DFT results

A Zn atom (bonded to 3 O and 1 H; to 3 O without the defect; 1.72 Å from the defect) at interstitial H (charge -1; as H on metal; nearest metals Zn at 1.7 Å, Zn at 1.7 Å, Ga at 3.3 Å, Zn at 3.5 Å and In at 3.7 Å) in InGaZnO4 (amorphous, low density, 5.53 g/cm³) was studied in r²SCAN (remark: such values missed their lab check; a learned potential made the glass; usually not the lowest form at this charge), where its C_Q (e²qQ/h) of ⁶⁷Zn equals -15.1 MHz and its EFG tensor asymmetry equals 0.33.